First-principles data

Q: What does MGGAC give for ordered Ba0.5Sr0.5Te (space group No. 123) (+1% uniaxial deformation along [001])?
A: The computed smallest valence-to-conduction band gap at the same k-point is 2.470 eV.

Task: estimate the DFT (r2SCAN) result for 2H-silver (+4.5% shear, axes [0001] and [11-20]) (remark: without LO-TO splitting).
Answer: highest optical phonon frequency at Γ 163 cm-1

Task: estimate the LDA (VWN) result for BaHfBi2 (space group No. 166).
Answer: computed VBM–CBM gap 0.0 eV

Task: estimate the DFT (r2SCAN) result for MgPdZn (space group Amm2).
Answer: EPC constant λ 0.266 and average distance an electron travels between collisions at room temperature 16.45 nm

Task: estimate the LAK result for ScPS2 (space group No. 15) (remark: doubtful: it includes the strain energy of another functional's geometry).
Answer: ΔE_f -0.9 eV per atom

Task: estimate the DFT (PBEsol) result for Mo3Cu (space group No. 71).
Answer: ΔE_f 0.3 eV per atom

Task: estimate the hybrid DFT (HSE06) result for SrCaMgAsP (space group No. 36).
Answer: computed VBM–CBM gap 1.7 eV

Q: What does r²SCAN+D4 give for LiBiS2 (space group R-3m)?
A: The wavenumber of the lowest-lying optical phonon at the Brillouin zone centre (negative if imaginary) is -101.8 cm-1, the ε_∞ (isotropic average) is 6.534, the long-wavelength index of refraction (isotropic average) is 2.556 and the birefringence Δn (n_e − n_o) is -0.842.

Task: estimate the DFT (PBEsol) result for GeHfO4 (space group No. 14).
Answer: conduction-band effective mass 0.42 mₑ

Task: estimate the rMS-RPBEl result for lead metasilicate (space group No. 221) (biaxially strained by -1.5% in the (001) plane).
Answer: strain energy per atom 3.922 meV/atom and ⟨σ_∥⟩ (tension positive) -3.881 GPa

Q: What does r²SCAN+rVV10 give for TiNbCo10 (space group No. 12) (remark: doubtful)?
A: The net spin moment is 1.1 μ_B/atom.

Task: estimate the DFT (r2SCAN) result for LiSn2I5 (space group No. 5) (under uniaxial strain of +2% in the [100] direction, other dimensions fixed).
Answer: mean distance to the closest neighbouring atom 2.993 Å, shortest I–X distance (X in the first shell) 2.889 Å and distance from iodine to the furthest atom in its first coordination sphere 3.456 Å

Q: What does DFT (r2SCAN) give for Ni5Pb (space group Cmmm)?
A: The density of states within about 0.2 eV of the Fermi energy is 1.062 states/eV per atom, the spin polarization near the Fermi level is -63.93 % and the maximum site-projected spin moment is 0.573 μB.

Q: What does DFT (PBEsol) give for LuGaO3 (space group No. 155)?
A: The hole eff. mass (directional harmonic avg.) is 2.012 mₑ, the Voigt–Reuss–Hill shear modulus is 72.00 GPa, the E_VRH is 191.0 GPa, the elastic modulus C11 is 309.4 GPa and the elastic modulus C12 is 152.1 GPa.

Task: estimate the SevenNet-0 (machine-learned potential) result for magnesium germanium phosphide (space group No. 122) (biaxially strained by +1% in the (100) plane).
Answer: strain energy per atom 0.942 meV/atom and ⟨σ_∥⟩ (tension positive) 0.669 GPa

Task: estimate the DFT (PBEsol) result for SrLa2ZnO5 (space group No. 140).
Answer: bulk modulus 113 GPa

Task: estimate the PET-OMat-S (machine-learned potential) result for La2PtAg (space group No. 123).
Answer: V/N 26 Å³/atom

Task: estimate the DFT (r2SCAN) result for barium hexafluorostannate (space group No. 67) (remark: without LO-TO splitting).
Answer: highest optical phonon frequency at Γ 550 cm-1

Task: estimate the DFT (r2SCAN) result for GaAl2As3 (space group P3m1) (+2% biaxial strain in the (10-10) plane).
Answer: wavenumber of the lowest-lying optical phonon at the Brillouin zone centre (negative if imaginary) 65.64 cm-1, mean κ_lat (T = 300 K) 40.55 W m⁻¹ K⁻¹, basal-plane (⊥ c) lattice thermal conductivity at room temperature 45.15 W m⁻¹ K⁻¹, phonon thermal conductivity along the c-axis at room temperature 31.35 W m⁻¹ K⁻¹ and isotropic average of the lattice thermal conductivity tensor at room temperature in the absence of isotopic disorder 41.14 W m⁻¹ K⁻¹

Q: What does DFT (r2SCAN) give for K2MnH5 (space group No. 123) (remark: not the ground state; doubtful: it relaxed to a cell whose proportions differ from the given one's by over 8%)?
A: The maximum site-projected spin moment is 3.586 μB.

Task: estimate the HSEsol result for Rh2In2Sn (space group No. 164) (biaxially strained by -3% in the (0001) plane) (remark: doubtful).
Answer: strain energy per atom 28.62 meV/atom

Task: estimate the r²SCAN-L result for V2ZrTiN4 (space group Cmmm) (remark: not the ground state; doubtful).
Answer: density of states within about 0.2 eV of the Fermi energy 0.712 states/eV per atom

Task: estimate the hybrid DFT (HSE06) result for Co2PdNi3As3 (space group No. 38).
Answer: ΔE_f -0.2 eV per atom

Task: estimate the DFT (r2SCAN) result for PbSi4C5 (space group No. 160).
Answer: V/N 12 Å³/atom